Simulation summary

Within ωB97X-D3(BJ), gaseous NbMe3⁺ (doublet, cation of: trimethylniobium) is found to have a Nb partial atomic charge (Hirshfeld) of 0.98 e, a Hirshfeld charge on each CH3 ligand of 0.01 e, an unpaired spin population on niobium from Hirshfeld analysis of 0.95 and a sum of Hirshfeld atomic spin populations within each CH3 ligand of 0.02.
Within ωB97X-D3(BJ), gaseous NbO(OMe) (name: methoxooxoniobium) is found to have a Nb partial atomic charge (Hirshfeld) of 0.65 e, a Hirshfeld partial charge on the terminal oxygen bound to the central niobium of -0.44 e, a Hirshfeld (stockholder) charge of coordinated methoxide of -0.21 e, an unpaired spin population on niobium from Hirshfeld analysis of 1.94, a Hirshfeld spin population on the terminal O atom bonded to the central Nb of 0.01 and a Hirshfeld spin density on the methoxy group of 0.05.
gaseous Nb(SH)5⁺ (doublet, rearranged, cation of: pentakis(sulfanyl)niobium) was studied in ωB97X-D3(BJ), where its Nb partial atomic charge (Hirshfeld) equals 0.51 e and its unpaired spin population on niobium from Hirshfeld analysis equals 0.79.
gaseous NbI4⁺ (singlet, cation of: niobium tetraiodide) was studied in ωB97X-D3(BJ), where its Nb partial atomic charge (Hirshfeld) equals 0.50 e and its q_Hirshfeld per I atom equals 0.12 e.
Within ωB97X-D3(BJ), gaseous Nb(OH)3⁻ (doublet, anion of: trihydroxoniobium) is found to have a Nb partial atomic charge (Hirshfeld) of 0.07 e, a q_min (Hirshfeld, one OH ligand) of -0.38 e, a max q_Hirshfeld(OH ligand) of -0.31 e, an unpaired spin population on niobium from Hirshfeld analysis of 0.94, a lowest spin population of any hydroxido ligand from Hirshfeld analysis of 0.00 and a maximum Hirshfeld spin population on a single hydroxo ligand of 0.02.
gaseous NbOF3⁺ (doublet, cation of: trifluorooxoniobium) was studied in ωB97X-D3(BJ), where its Nb partial atomic charge (Hirshfeld) equals 1.42 e, its O partial atomic charge (Hirshfeld) equals -0.06 e, its q_Hirshfeld per F atom equals -0.12 e, its unpaired spin population on niobium from Hirshfeld analysis equals 0.04, its unpaired spin population on oxygen from Hirshfeld analysis equals 0.92 and its Hirshfeld spin population on each F atom equals 0.00.
gaseous NbO(OH)⁻ (quartet, anion of: hydroxooxoniobium) was studied in ωB97X-D3(BJ) (remark: a ground state's spin is unsure), where its Nb partial atomic charge (Hirshfeld) equals -0.05 e, its Hirshfeld partial charge on the terminal oxygen bound to the central niobium equals -0.58 e, its Hirshfeld charge of the hydroxo ligand equals -0.37 e, its unpaired spin population on niobium from Hirshfeld analysis equals 2.95, its Hirshfeld spin population on the terminal O atom bonded to the central Nb equals 0.00 and its Hirshfeld ρs(OH ligand) equals 0.05.
gaseous Nb(NMe2)⁺ (quartet, cation of: (dimethylamido)niobium) was studied in ωB97X-D3(BJ), where its Nb partial atomic charge (Hirshfeld) equals 0.85 e, its Hirshfeld partial charge of the N(CH3)2 ligand equals 0.15 e, its unpaired spin population on niobium from Hirshfeld analysis equals 2.94 and its Hirshfeld spin population of the NMe2 group equals 0.06.
Within ωB97X-D3(BJ), gaseous NbF5(CO)⁺ (doublet, rearranged, cation of: carbonylpentafluoroniobium) is found to have a Nb partial atomic charge (Hirshfeld) of 1.32 e, a minimum Hirshfeld charge on a single F atom of -0.14 e, a maximum Hirshfeld partial charge among the F atoms of -0.04 e, an unpaired spin population on niobium from Hirshfeld analysis of 0.01, a minimum Hirshfeld atomic spin population ρs(F) of 0.00 and a maximum Hirshfeld Nα − Nβ on one F atom of 0.21.
gaseous NbFCl4 (name: tetrachlorofluoroniobium) was studied in ωB97X-D3(BJ), where its Nb partial atomic charge (Hirshfeld) equals 0.81 e, its F partial atomic charge (Hirshfeld) equals -0.24 e, its minimum Hirshfeld charge on a single Cl atom equals -0.19 e and its maximum Hirshfeld partial charge among the Cl atoms equals -0.12 e.